{"formula": "bare Ta(110)", "case": "surface Ta atom (bonded to 2 H and 10 Ta, and to Si of the adsorbate; 0.1 Å above the adsorbate-free surface's top heavy atom) beside the adsorbed product of the step SiH3* → SiH2* + H* (earlier: SiH4 dissociates at its bond to H), coverage 0.81 per nm²", "xc": "r²SCAN ΔSCF on r²SCAN+rVV10 geometries", "remark": "its lab check passed, but had no case like this; the product may have lower forms", "Ta 4f7/2 BE (vs. E_F, one-point calibration to experiment) [eV]": 22.37, "XPS chemical shift of Ta 4f7/2 from the substrate component [eV]": 0.80, "initial-state contribution to the Ta 4f7/2 core-level shift relative to the substrate peak [eV]": 0.90, "final-state term of ΔE_B(Ta 4f7/2) relative to the substrate peak [eV]": -0.10}